Ta4GaSiN2 (P-6m2)
functional: PBEsol
wavenumber of the lowest-lying optical phonon at the Brillouin zone centre (negative if imaginary): 61.49 cm-1
phonon-limited in-plane resistivity ρ_ab at 300 K: 40.66 μΩ cm
phonon-limited electrical resistivity ρ_c at 300 K: 146.1 μΩ cm
electron-phonon coupling parameter: 0.681
average distance an electron travels between collisions at 300 K: 3.298 nm

La2Pt2O3N (Fmmm)
functional: r2SCAN
wavenumber of the lowest-lying optical phonon at the Brillouin zone centre (negative if imaginary): -416.6 cm-1